Simulation summary

Within r2SCAN+rVV10, Ca₂Sc₂Sb₂P (I4/mmm, #139) is found to have a Sc 3d orbital occupancy per atom of 1.9, an occupied Sc 3d band centre relative to EF of -2.93 eV, a Sb 5s orbital occupancy per atom of 1.7, an occupied Sb 5s band centre relative to EF of -9.81 eV, a Sb 5p orbital occupancy per atom of 4.5 and an occupied Sb 5p band centre relative to EF of -2.93 eV.
Within r2SCAN+rVV10, C₂H₇CeO₈S (P1̄, #2) is found to have a ΔE to next VB (same spin) of 0.00 eV.
Within r2SCAN+rVV10, Au3TiTe4 (P-43m) is found to have an absorption cross section per unit volume of a small sphere in water from 400 to 700 nm of 15 μm²/μm³ and an absorption cross section per unit volume of a small sphere in water from 700 to 1350 nm of 3.4 μm²/μm³.
Within r2SCAN+U+rVV10, Rb₂MgMnBr₆ (R3̄m, #166) is found to have a distance between the nearest magnesium and bromine atoms of 2.64 Å, a distance between the nearest manganese and bromine atoms of 2.66 Å and a distance between the nearest rubidium and bromine atoms of 3.74 Å.